First-principles data

When AgGa4 in No. 63 is calculated with r2SCAN, the optical dielectric constant (real part, 633 nm) is -13 and the imaginary part of the relative permittivity at 633 nm is 37.
We ran r2SCAN on IrIn5 in Pmma and found that its ⟨q_Bader⟩(Ir) is -1.31 e and its ⟨q_Bader⟩(In) is 0.26 e.